ThAgPO (P4/nmm)
functional: HSE06 + spin-orbit coupling
n$_{i}$ at 300 K: 9.5e+15 per cm³
n$_{i}$ at 600 K: 5.3e+17 per cm³
n$_{i}$ at 900 K: 2.8e+18 per cm³

KCu3Te2 (C2/m)
functional: r2SCAN + spin-orbit coupling
remark: The undoped crystal's own electrons and holes change the coefficient by 10 μV/K or more up to 10¹⁸ per cm³ at 900 K, and the second set's often at heavier doping and lower temperature too. Those values hang on the gap, and on giving electrons and holes the same relaxation time. r2SCAN usually makes a gap too narrow. HSE06 gives these bands a gap of 1.28 eV
n$_{i}$ at 600 K: 1.2e+16 per cm³
n$_{i}$ at 900 K: 4.2e+17 per cm³

BiSe$_{2}$ (C2/m)
functional: HSE06 + spin-orbit coupling
n$_{i}$ at 600 K: 3.3e+15 per cm³
n$_{i}$ at 900 K: 2.5e+17 per cm³

CaZnSi (P6$_{3}$/mmc)
functional: HSE06 + spin-orbit coupling
n$_{i}$ at 300 K: 1.1e+20 per cm³
n$_{i}$ at 600 K: 1.5e+20 per cm³
n$_{i}$ at 900 K: 2e+20 per cm³

K$_{2}$PdAs$_{2}$ (Cmcm)
functional: r2SCAN + spin-orbit coupling
remark: The undoped crystal's own electrons and holes change the coefficient by 10 μV/K or more up to 10¹⁸ per cm³ at 600 K and up to 10¹⁹ at 900 K, and the second set's often at heavier doping and lower temperature too. Those values hang on the gap, and on giving electrons and holes the same relaxation time. r2SCAN usually makes a gap too narrow. HSE06 gives these bands a gap of 1.53 eV
n$_{i}$ at 600 K: 1.5e+17 per cm³
n$_{i}$ at 900 K: 3.7e+18 per cm³

ordered Hg$_{0.75}$Cd$_{0.25}$S (I$\bar{4}$2m)
functional: HSE06 + spin-orbit coupling
n$_{i}$ at 600 K: 6.4e+15 per cm³
n$_{i}$ at 900 K: 1.8e+17 per cm³

SrS3 (P-421m)
functional: r2SCAN + spin-orbit coupling
n$_{i}$ at 900 K: 3.7e+15 per cm³

Sr$_{2}$Sn(Se$_{4}$)(OH)$_{6}$·6H$_{2}$O (P$\bar{1}$)
functional: r2SCAN + spin-orbit coupling
remark: The undoped crystal's own electrons and holes change the coefficient by 10 μV/K or more up to 10¹⁸ per cm³ at 600 K and up to 10¹⁹ at 900 K, and the second set's often at heavier doping and lower temperature too. Those values, of which some even have their sign reversed, hang on the gap, and on giving electrons and holes the same relaxation time. r2SCAN usually makes a gap too narrow. HSE06 gives these bands a gap of 1.45 eV
n$_{i}$ at 600 K: 8.5e+16 per cm³
n$_{i}$ at 900 K: 2e+18 per cm³

La$_{3}$BiO$_{3}$ (C2/m)
functional: r2SCAN + spin-orbit coupling
remark: The undoped crystal's own electrons and holes change the coefficient by 10 μV/K or more up to 10¹⁸ per cm³ at 600 K and up to 10¹⁹ at 900 K, and the second set's often at heavier doping and lower temperature too. Those values hang on the gap, and on giving electrons and holes the same relaxation time. r2SCAN usually makes a gap too narrow. HSE06 gives these bands a gap of 0.89 eV
n$_{i}$ at 600 K: 2.8e+17 per cm³
n$_{i}$ at 900 K: 5.5e+18 per cm³

ordered GeSe$_{0.875}$S$_{0.125}$ (P$\bar{1}$)
functional: HSE06 + spin-orbit coupling
n$_{i}$ at 900 K: 2.9e+16 per cm³

BaAg$_{2}$TiS$_{4}$ (I222)
functional: r2SCAN + spin-orbit coupling
remark: The undoped crystal's own electrons and holes change the coefficient by 10 μV/K or more up to 10¹⁸ per cm³ at 600 K and up to 10¹⁹ at 900 K, and the second set's often at heavier doping and lower temperature too. Those values hang on the gap, and on giving electrons and holes the same relaxation time. r2SCAN usually makes a gap too narrow. HSE06 gives these bands a gap of 1.25 eV
n$_{i}$ at 300 K: 2e+14 per cm³
n$_{i}$ at 600 K: 1.9e+17 per cm³
n$_{i}$ at 900 K: 2.7e+18 per cm³

AgCuO$_{2}$ (C2/m)
functional: r2SCAN + spin-orbit coupling
remark: The undoped crystal's own electrons and holes change the coefficient by 10 μV/K or more up to 10²⁰ per cm³ at 300 K, up to 10²¹ at 600 K and up to 10²¹ at 900 K, and the second set's often at heavier doping and lower temperature too. Those values, of which some even have their sign reversed, hang on the overlap, and on giving electrons and holes the same relaxation time. r2SCAN can close a real gap. HSE06 gives these bands a gap of 0.83 eV
n$_{i}$ at 300 K: 1.7e+20 per cm³
n$_{i}$ at 600 K: 4.6e+20 per cm³
n$_{i}$ at 900 K: 8.2e+20 per cm³

antiperovskite Sr$_{3}$SnO (Pm$\bar{3}$m)
functional: HSE06 + spin-orbit coupling
n$_{i}$ at 300 K: 9.2e+17 per cm³
n$_{i}$ at 600 K: 4.1e+18 per cm³
n$_{i}$ at 900 K: 1.1e+19 per cm³

CsCuZrSe$_{3}$ (Cmcm)
functional: HSE06 + spin-orbit coupling
n$_{i}$ at 600 K: 9.7e+15 per cm³
n$_{i}$ at 900 K: 3.9e+17 per cm³

ScTaCo2Sb2 (Pmn21)
functional: HSE06 + spin-orbit coupling
n$_{i}$ at 600 K: 1.3e+15 per cm³
n$_{i}$ at 900 K: 1.5e+17 per cm³

Li4Sr3Sb4 (Immm)
functional: r2SCAN + spin-orbit coupling
remark: The undoped crystal's own electrons and holes change the coefficient by 10 μV/K or more up to 10²⁰ per cm³ at 300 K, up to 10²¹ at 600 K and up to 10²¹ at 900 K, and the second set's often at heavier doping and lower temperature too. Those values, of which some even have their sign reversed, hang on the overlap, and on giving electrons and holes the same relaxation time. r2SCAN can close a real gap. HSE06 gives these bands no gap
n$_{i}$ at 300 K: 2e+20 per cm³
n$_{i}$ at 600 K: 2.3e+20 per cm³
n$_{i}$ at 900 K: 2.9e+20 per cm³